According to hybrid DFT (HSE06), LiInI₂ (space group I4/mcm, No. 140) has a computed Eg (direct) of 1.13 eV.
At the r²SCAN+rVV10 level, ordered CsI₀.₅Br₂.₅ (space group R3̄m, No. 166) shows an atomic volume of 37.1 Å³ per atom.
At the r²SCAN+D4 level, SbOCl₃ (space group P1̄, No. 2) shows an atomic volume of 24.0 Å³ per atom.
At the DFT (r2SCAN) level, GdZn2In (space group Pmma) shows an atomic volume of 20.5 Å³ per atom.